crystal	symmetry	method	G-modulus [GPa]	Young's modulus (Y) [GPa]
La6Ti5TcSb5AsO36	C2, no. 5	r2SCAN	57	151
Ba2Zn(BO3)2	C2/m, no. 12	r2SCAN	35	90
NaHf2Be3	R-3m, no. 166	r2SCAN	25	61
HfGe7Se16	P-4, no. 81	r²SCAN+rVV10	12	30
TcSn15Ge31Si16S	P1, no. 1	r2SCAN	44	108
FeSb2	I4/mcm, no. 140	r2SCAN	28	76
Sc6Ni13Pt3Si7	R3m, no. 160	r2SCAN	86	222
Ba2BeSiO2N2	C2, no. 5	r²SCAN+rVV10	39	104
Sc5Zr2WN8	C2/m	PBEsol	178	432
MgMoN2	R3m, no. 160	r2SCAN	199	476
Ag2MgCl4	Fd-3m, no. 227	r²SCAN+rVV10	7	21
IrPd2B	Pnma	r2SCAN	47	133
Sb(TeO3)Cl	Pnma, no. 62	r²SCAN+D4	12	32
MgRhCuSn	F-43m	r2SCAN	38	103
ScNi4Ge	Cmmm, no. 65	r2SCAN	78	203
Rb3LiZn2Mo4O16	I-42d, no. 122	r2SCAN	15	38
TaAg55Al8	P4/mmm	r2SCAN	30	83
Sr2NiPdB2N2	Pccm, no. 49	r2SCAN	60	152
Pt2CoAl	P4/mmm	r2SCAN	97	253
SrZn2(AsO4)2	P21/c, no. 14	r2SCAN	21	56
KHf2As3	P-3m1, no. 164	r²SCAN+rVV10	42	103
Cu3Au-type HfRh3	-	r2SCAN	126	321
RbNb5O13	P2/c, no. 13	r2SCAN	46	118
CsLuAu2Sb2	P63/mmc, no. 194	r2SCAN	21	54
TaO(AsO4)	Pnma, no. 62	r2SCAN	44	119
LiNiBi	P-62m, no. 189	r2SCAN	24	64
LiMnVO4	Cmcm, no. 63	r²SCAN+U	48	125
Cd3TeSe2	I-4m2	r²SCAN+rVV10	14	38
W7Rh2Al	P4/mmm, no. 123	r2SCAN	125	327
Ni8Sb11Te5	R3, no. 146	r2SCAN	56	139
K2HgO2	I4/mmm, no. 139	r2SCAN	16	41
Hf3Mo2Si3	P63/mcm	r2SCAN	96	246